Within ωB97X-D3(BJ), an intermediate of the gas-phase ligand exchange RhCl(CO)2 + Al(N(CH3)2)3 → Rh(N(CH3)2)(CO)2 + Al(N(CH3)2)2Cl (singlet, both breaking and forming bonds present) is found to have a Rh-Cl distance (bond that the reaction breaks) of 2.40 Å, a Rh-Cl Mayer bond order (bond that the reaction breaks) of 0.52, a Al-N distance (bond that the reaction breaks) of 1.93 Å, a Al-N Mayer bond order (bond that the reaction breaks) of 0.66, a Rh-N distance (bond that the reaction forms) of 2.09 Å and a Rh-N Mayer bond order (bond that the reaction forms) of 0.42.
Within ωB97X-D3(BJ), the activated complex through which RhCl(CO)<sub>2</sub> and SiH(CH<sub>3</sub>)<sub>3</sub> exchange ligands in the gas phase to form RhH(CO)<sub>2</sub> and SiCl(CH<sub>3</sub>)<sub>3</sub> (spin multiplicity 1, reaction step 2/2) is found to have a Rh-Cl distance (bond that the reaction breaks) of 2.41 Å, a Rh-Cl Mayer bond order (bond that the reaction breaks) of 0.52, a Si-H distance (bond that the reaction breaks) of 3.70 Å, a Si-H Mayer bond order (bond that the reaction breaks) of 0.00, a Rh-H distance (bond that the reaction forms) of 1.57 Å and a Rh-H Mayer bond order (bond that the reaction forms) of 0.89.